DFT results

When NiPd3Sn6 (P21/c) is calculated with HISS, the DOS near EF (about ±0.4 eV) is 0.313 states/eV per atom.
When a neutral interstitial nitrogen atom in Cu8Pt (I4/mmm) (27-atom simulation cell) is calculated with DFT (PBEsol), the DOS near EF (about ±0.4 eV) is 0.329 states/eV per atom.
When MnNi7 (Fm-3m) is calculated with DFT (r2SCAN), the DOS near EF (about ±0.4 eV) is 0.914 states/eV per atom, the DOS spin polarization near EF is -65.12 % and the highest spin magnetic moment among all atomic sites is 3.586 μB.
When carbon incorporated on the nitrogen sublattice (next to 6 Ta) in MoN2Ta3 (P3m1) (site fraction 1/8) is calculated with HSEsol, the DOS near EF (about ±0.4 eV) is 0.390 states/eV per atom.
When a neutral gallium-on-scandium antisite defect in CaCu2Ga2Sc (P-3m1) (36-atom simulation cell) is calculated with DFT (r2SCAN), the DOS near EF (about ±0.4 eV) is 0.406 states/eV per atom.
We ran DFT (r2SCAN) on a neutral vacancy on the zirconium sublattice (next to 3 Se and 3 Te) in HfSe3Te3Zr2 (P3m1) (36-atom simulation cell) and found that its DOS near EF (about ±0.4 eV) is 0.215 states/eV per atom.
We ran WC on AgAl4Pt3Sr2 (P-4m2) and found that its DOS near EF (about ±0.4 eV) is 0.535 states/eV per atom.
We ran DFT (PBEsol) on a neutral vacancy on the aluminum sublattice in AlGa2Sc2 (P4/mbm) (30-atom simulation cell) and found that its DOS near EF (about ±0.4 eV) is 0.541 states/eV per atom.
When a neutral aluminum-on-cobalt antisite defect (site 3 of 3) in AlCo6Ge (P4/mmm) (32-atom simulation cell) is calculated with DFT (r2SCAN), the DOS near EF (about ±0.4 eV) is 0.670 states/eV per atom, the DOS spin polarization near EF is -55.93 %, the total magnetic moment per cell is 35.9 μB and the highest spin magnetic moment among all atomic sites is 1.966 μB.
We ran DFT (PBEsol) on manganese incorporated on the tungsten sublattice in Fe2NiW (I-4m2) (site fraction 1/8) (remark: doubtful) and found that its DOS near EF (about ±0.4 eV) is 0.954 states/eV per atom, its DOS spin polarization near EF is -13.21 %, its total magnetic moment per cell is 19.97 μB and its highest spin magnetic moment among all atomic sites is 2.331 μB.
We ran DFT (LDA) on Nb14RhW (Cmmm) and found that its DOS near EF (about ±0.4 eV) is 1.074 states/eV per atom.
We ran r2SCAN+rVV10 on a neutral Cu interstitial in FeB-type YCu (Pnma) (32-atom cell) and found that its DOS near EF (about ±0.4 eV) is 0.690 states/eV per atom.
We ran hybrid DFT (HSE06) on nitrogen incorporated on the oxygen sublattice in Al2OSc6 (Fm-3m) (site fraction 1/4) and found that its DOS near EF (about ±0.4 eV) is 0.768 states/eV per atom.
We ran HISS on MgPdZr (P31m) (remark: doubtful: the average over energy may be far from the value at the Fermi level itself, and can even change the other way) and found that its DOS near EF (about ±0.4 eV) is 0.640 states/eV per atom.
When As2PS6 (P-31m) is calculated with r2SCAN+D3(BJ), the DOS near EF (about ±0.4 eV) is 0.273 states/eV per atom, the VRH shear modulus G is 14.58 GPa, the VRH-averaged elastic modulus E is 38.19 GPa and the polycrystalline Poisson's ratio ν (Hill average) is 0.310.
We ran DFT (PBEsol) on Pd substituting for Ni (next to 12 Ni) in Ni3Cu3Al2 (P3m1) (8.33% Pd) and found that its DOS near EF (about ±0.4 eV) is 0.800 states/eV per atom, its DOS spin polarization near EF is -29.50 % and its highest spin magnetic moment among all atomic sites is 0.533 μB.
We ran DFT (LDA) on a neutral vacancy on the platinum sublattice (site 4 of 4) in Pt4S6SeTe (P3m1) (36-atom simulation cell) and found that its DOS near EF (about ±0.4 eV) is 0.319 states/eV per atom.
We ran r2SCAN+SOC on LaNi4Ti7 (I-4m2) (middle one of the dopant pairs) and found that its DOS near EF (about ±0.4 eV) is 1.311 states/eV per atom.
When TaNb2Mo2Si10 (Fmmm) is calculated with HISS, the DOS near EF (about ±0.4 eV) is 0.213 states/eV per atom.
We ran DFT (PBEsol) on ruthenium incorporated on the cobalt sublattice in CoSn2 (I4/mcm) (site fraction 1/8) and found that its DOS near EF (about ±0.4 eV) is 0.578 states/eV per atom.
When hafnium incorporated on the titanium sublattice (site 2 of 3) in Pt3Ti4 (R-3) (site fraction 1/16) is calculated with DFT (r2SCAN), the DOS near EF (about ±0.4 eV) is 0.980 states/eV per atom.
When Ta substituting for Zr in Zr2In9 (P-3m1) (1 in 6) is calculated with optB88-vdW, the DOS near EF (about ±0.4 eV) is 0.450 states/eV per atom.
When tin incorporated on the silicon sublattice (site 4 of 5) in CGe2Si5 (Cm) (site fraction 1/30) is calculated with hybrid DFT (HSE06), the DOS near EF (about ±0.4 eV) is 0.023 states/eV per atom.
We ran DFT (LDA) on rock-salt NSc and found that its DOS near EF (about ±0.4 eV) is 0.042 states/eV per atom.